[DFT-PBEsol] TiCo3Ni5 (Imm2, #44): net magnetic moment μ = 0.6 Bohr magnetons per atom
[DFT-HSE06] MgMnF4 (C2/c, #15), (001) facet, 3.6 Å slab: net magnetic moment μ = 0.8 Bohr magnetons per atom
[BEEF-vdW] GdSeO3Cl (Pnma, #62), (010) facet, 7.0 Å slab: net magnetic moment μ = 1.2 Bohr magnetons per atom
[DFT-PBEsol] Mn3Sn (P63/mmc): net magnetic moment μ = 1.3 Bohr magnetons per atom
[TASK] PuPd2Si2 (I4/mmm, #139), (100) facet, 8.1 Å slab (remark: not the ground state): net magnetic moment μ = 1.2 Bohr magnetons per atom
[DFT-r2SCAN] HfCrN (P4/nmm, #129), (100) facet, 9.3 Å slab (remark: doubtful): net magnetic moment μ = 0.4 Bohr magnetons per atom
[HSE12s] FePd2Ni5 (I4/mmm, #139) (remark: doubtful: the cells may be in different spin or electronic states, so their differences needn't come from the stated change): net magnetic moment μ = 1.0 Bohr magnetons per atom
[rev-vdW-DF2] LiCuRuBr6 (R3, #146): net magnetic moment μ = 0.2 Bohr magnetons per atom
[HSE12s] Fe2CuAl3, film, in (110) orientation,, roughly 8 Å in thickness, outermost Cu sites occupied by Au: net magnetic moment μ = 0.9 Bohr magnetons per atom
[DFT-PBEsol] Ti2Co (I4/mmm) (remark: doubtful: it relaxed to a cell whose proportions differ from the given one's by over 8%): net magnetic moment μ = 0.1 Bohr magnetons per atom
[DFT-PBEsol] MnCuGa (P-62m, #189): net magnetic moment μ = 1.0 Bohr magnetons per atom
[HSE03] Hf4CrN4 (I4/m): net magnetic moment μ = 0.2 Bohr magnetons per atom
[DFT-PBEsol] CoAgAl2 (P-3m1, #164), (10-10) facet, 9.8 Å slab: net magnetic moment μ = 0.1 Bohr magnetons per atom
[DFT-HSE06] Pu2Ni2Sn (P4/mbm) (remark: not the ground state): net magnetic moment μ = 2.0 Bohr magnetons per atom
[r2SCAN+rVV10] Nb2MnSi2 (P4/mbm, #127), (100) facet, 6.3 Å slab (remark: not the ground state): net magnetic moment μ = 0.4 Bohr magnetons per atom
[DFT-HSE06] FeIr2Pd (R-3m, #166), (11-20) facet, 4.0 Å slab: net magnetic moment μ = 1.0 Bohr magnetons per atom
[HISS] Ti3In2 (R-3m, #166), (10-11) facet, 7.8 Å slab: net magnetic moment μ = 0.8 Bohr magnetons per atom
[PBEsol+SOC] uranium dibismuthide (P4/nmm, #129), (100) facet, 11.0 Å slab (remark: not the ground state): net magnetic moment μ = 0.5 Bohr magnetons per atom
[DFT-PBEsol] FeCoPt2 (I4/mmm, #139), (100) facet, 9.4 Å slab: net magnetic moment μ = 1.4 Bohr magnetons per atom
[HISS] FeCo4Ge, (100) film, about 15 Å thick (on the ordered crystal's own axes), with Ni for the outermost Co (remark: doubtful: the cells may be in different spin or electronic states, so their differences needn't come from the stated change): net magnetic moment μ = 1.5 Bohr magnetons per atom
[DFT-HSE06] ScZrRuFe (F-43m), (110) surface, 4.5 Å film: net magnetic moment μ = 0.5 Bohr magnetons per atom
[DFT-HSE06] Cu4Pd2Co8NiPt (I4/mmm, #139): net magnetic moment μ = 1.1 Bohr magnetons per atom
[DFT-HSE06] Fe5Sn (C2/m, #12), (010) facet, 8.2 Å slab: net magnetic moment μ = 2.4 Bohr magnetons per atom
[vdW-DF] TiPdIn (P-62m, #189), (10-10) facet, 4.4 Å slab: net magnetic moment μ = 0.2 Bohr magnetons per atom
[DFT-PBEsol] CrCo5Al4 (P4/mmm, #123): net magnetic moment μ = 0.3 Bohr magnetons per atom
[DFT-PBEsol] KMnSb (P4/nmm, #129), (100) facet, 11.4 Å slab (remark: not the ground state): net magnetic moment μ = 1.3 Bohr magnetons per atom
[DFT (LDA)] La2Fe3 (P-3m1, #164), (10-10) facet, 10.5 Å slab: net magnetic moment μ = 0.7 Bohr magnetons per atom
[BLYP] V3Sn5Ge (C2, #5): net magnetic moment μ = 0.2 Bohr magnetons per atom
[DFT-HSE06] Sc4CoCu3 (P4/mmm, #123), (110) facet, 6.7 Å slab: net magnetic moment μ = 0.1 Bohr magnetons per atom
[BEEF-vdW] ordered Ni3In0.5Ga0.5 (P4/mmm, #123): net magnetic moment μ = 0.2 Bohr magnetons per atom
[DFT-PBEsol] Fe3Si (P63/mmc), (0001) surface, 6.1 Å film: net magnetic moment μ = 1.4 Bohr magnetons per atom
[rMS-RPBEl] Zr2Ti2CrN5 (I4/mmm, #139), (110) facet, 8.7 Å slab: net magnetic moment μ = 0.3 Bohr magnetons per atom